First-principles data

We ran vdW-DF-cx on MgCdZn2S4 (R3m) (remark: doubtful: it includes the strain energy of another functional's geometry) and found that its formation energy from the elements is -0.99 eV atom⁻¹.

When the (10-10) surface of In (P63/mmc) (5.7 Å film) is calculated with PET-OMat-S (machine-learned potential), the surface energy is 0.29 J/m2. In experiments on In (phase not stated), the mean surface energy is 0.674 J/m² (high temperature, printed temperature unit doubtful).

We ran PET-OMat-S+D3(BJ) (machine-learned potential) on monoclinic ordered Hf0.5Zr0.5Se2 (#10) and found that its Hill-averaged shear modulus G_H is 28.85 GPa, its modulus of elasticity (Hill average) is 70.07 GPa, its enthalpy of mixing ΔH_mix from the P-3m1 end members HfSe2 and ZrSe2 is 0.593 meV atom⁻¹ and its Poisson's ratio (Voigt–Reuss–Hill average) is 0.214.

We ran r2SCAN+D3(BJ) on substitutional chlorine on the sulfur site (Cl_S) (next to 1 Ti and 2 Zr) in monoclinic ZrTiS2Se2 (#6) (1 out of 8) and found that its density of states within about 0.4 eV of the Fermi energy is 0.217 states/eV per atom.

When Ir substituting for Os in Os (P63/mmc) (1 in 36) is calculated with PBE, the density of states within about 0.4 eV of the Fermi energy is 0.607 states/eV per atom.

When the (0001) facet of hexagonal WPb2 (#180) (10.2 Å thick) is calculated with PBE, the density of states within about 0.2 eV of the Fermi energy is 0.905 states/eV per atom.

We ran PBEsol on hexagonal LuScOs4 (#186) and found that its formation energy from the elements is -0.35 eV atom⁻¹.

We ran PET-OMat-S (machine-learned potential) on a neutral As vacancy in Ga2AlN2As (P3m1) (24-atom cell, from the pure elements) and found that its ΔE_f is -0.65 eV.